compound & case & method & remark & quadrupole coupling C_Q of ¹⁷O [MHz] \\
\hline
underdense amorphous InGaZnO4 of density 5.53 g/cm³ & O atom (bonded to 3 Ga at 1.83 to 1.90 Å), sample 7, generated by quenching, no defect introduced & HSE06 on r²SCAN geometries & such values missed their lab check; a learned potential made the glass & 4.55 \\